First-principles data

dehydrated amorphous SiO₂ with strained, exposed Si sites and 1.4 free OH/nm², O atom (in C3H9HfO3; bonded to C and Hf; accepting an H bond from O; one of 2 alike) of reacted Hf(OMe)4 (split into C3H9HfO3 (on O and Si) and CH3O (on Si)), surface coverage 0.69 nm⁻² / PBEsol ΔSCF on r2SCAN+rVV10 geometries (remark: its lab check passed, but had no case like this; one small patch, and a learned potential made the glass; the surface is metastable, as it has a lower form; other products may be lower) / O 1s XPS binding energy referred to the vacuum level of the surface before adsorption and calibrated to a single measured peak: 536.69 eV / O 1s binding energy shift relative to the substrate peak: -1.49 eV